When unstrained MoN (hexagonal, ordered, P63mc) is measured, the band gap is 0 eV (a metal, no gap).
Q: What does PW91 give for NiAs-type MoN (P63/mmc) (+3% uniaxial strain along [1-100])?
A: The calculated band gap is 0.00 eV.

Q: What does DFT (r2SCAN) give for Ru3Cu4Al3 (Pm) (at 10 GPa)?
A: The change in cell volume is -4.834 %.

Task: estimate the GFN1-xTB (tight binding) result for trigonal As₃Ga₅InP₃ (P3m1, trigonal) (at 4.5 gigapascals).
Answer: V/N 22.0 Å^3/atom

Task: estimate the PET-OMat-S (machine-learned potential) result for VFePt3Ni3 (P-4m2).
Answer: lowest zone-centre optic mode frequency (negative when imaginary) 84.36 cm^-1

Task: estimate the DFT (PBE) result for monoclinic B₄CNi₁₁V₆ (C2/m, monoclinic).
Answer: magnetic moment 0.03 Bohr magnetons per atom

Q: What does DFT (PBE) give for rock-salt scandium monosulfide?
A: The elastic stiffness constant C44 is 32.58 GPa, the orientationally averaged unscreened plasma frequency is 6.531 eV, the directionally averaged resistivity–mean free path product is 8.650 10⁻¹⁶ Ω m², the Poisson's ratio (Hill) is 0.276, the aggregate compressional wave velocity VP is 6.894 km/s and the speed of sound (shear waves, polycrystal) is 3.835 km/s.

Q: What does DFT (LDA) give for TiCrS3 (R3c) (remark: doubtful: it includes the strain energy of another functional's geometry)?
A: The E_f is -1.13 eV/atom.

Q: What does DFT (LDA) give for LiGaO2 (P4/mmm) (+1.6% uniaxial strain along [001], other dimensions held)?
A: The lowest zone-centre optic mode frequency (negative when imaginary) is 161.3 cm^-1.